Computed values

Co2Fe0.25Ti0.75Ga (space group Fm-3m), random alloy
functional: DFT-r2SCAN
average first-neighbour Co–Fe interatomic distance: 2.47 Å
average first-neighbour Co–Ti interatomic distance: 2.51 Å

Ag3BO3 (space group R-3c), Ge on B's site
functional: r²SCAN with HSE06 band edges
no. of unpaired e⁻ (charge +1): 0.00
no. of unpaired e⁻ (charge 0): 1
no. of unpaired e⁻ (charge -1): 0.00

Sn2Ti6O (space group P-3m1), (10-10)-oriented surface, TiSn-terminated, with 2 Ti beneath
functional: DFT-r2SCAN
shift of the outer Ti atoms toward the vacuum, relative to the slab midplane: -0.03 Å
shift of the outer Sn atoms toward the vacuum, relative to the slab midplane: 0.07 Å

cubic Y2O3 (space group Ia-3), Li-on-Y substitution, position 8a, x/a = 0, y/b = 0, z/c = 0
functional: r²SCAN with HSE06 band edges
emission linewidth at 300 K for electron capture by the -1 charge state: 0.66 eV